Simulation summary

According to r2SCAN+D3(BJ), TiSnS4 (P3m1, #156) (-2% biaxial strain parallel to (0001)) has a lowest optical phonon at the zone centre (negative if imaginary) of 26.73 cm⁻¹.

At the r²SCAN level, RbKSr2Sb2 (P4mm) shows a lattice constant a of 5.649 Å, a lattice constant c of 8.495 Å, a density of 3.329 g/cm³, a mean distance to the nearest neighbour of 3.400 Å and a mean distance from Sr to its 4 nearest neighbours of 3.316 Å.